According to WC, ordered Hf0.5Ti0.5MoO4 (space group P2/m) has a net spin moment of 0.33 μ_B/atom.